Q: What does DD-PBE0 on HSE06 geometries give for Re_i in diamond cubic elemental silicon (Fd-3m, cubic) (charge -1, spin 1, about Td symmetry, nucleus: Si with 4 Si at 2.35 to 2.38 Å and 1 Re at 2.71 Å, 2.71 Å from the atom with the most spin, mean of 6 alike) (remark: sensitive to the k-mesh; rough, as it's sensitive to the k-mesh; the isotropic part lacks core polarization)?
A: The ²⁹Si isotropic hyperfine coupling constant is 8.30 MHz and the anisotropic ²⁹Si hyperfine constant b (A∥ = a + 2b) is -0.33 MHz.

Task: estimate the DD-PBE0 on HSE06 geometries result for Ti on Si's site next to a vacancy of C in 4H-SiC (P63mc) (4H polytype, charge +1, spin 1/2, on the hexagonal site of C and the quasi-cubic site of Si, about Cs symmetry, nucleus: Si with 4 C at 1.89 to 1.91 Å, 3.37 Å from the atom with the most spin) (remark: the isotropic part lacks core polarization).
Answer: ²⁹Si isotropic hyperfine coupling constant -13.1 MHz and anisotropic ²⁹Si hyperfine constant b (A∥ = a + 2b) -0.77 MHz

Task: estimate the DD-PBE0 on HSE06 geometries result for Fe_i in β-trisilicon tetranitride (P63/m, hexagonal) (charge -2, spin 1, about Cs symmetry, nucleus: Si with 4 N at 1.79 to 1.89 Å and 1 Fe at 2.29 Å, 2.29 Å from the atom with the most spin, mean of 2 alike) (remark: the isotropic part lacks core polarization).
Answer: ²⁹Si isotropic hyperfine coupling constant 66.8 MHz and anisotropic ²⁹Si hyperfine constant b (A∥ = a + 2b) 2.58 MHz

Q: What does HSE06 hybrid DFT give for F on O's site next to F on O's site in α-quartz SiO2 (P3221) (charge -1, spin 1/2, about C1 symmetry, nucleus: Si with 3 O at 1.65 to 1.68 Å and 1 Si at 2.35 Å, 2.35 Å from the atom with the most spin) (remark: this charge is never the stable one; the isotropic part lacks core polarization)?
A: The ²⁹Si isotropic hyperfine coupling constant is -528 MHz and the anisotropic ²⁹Si hyperfine constant b (A∥ = a + 2b) is -24.3 MHz.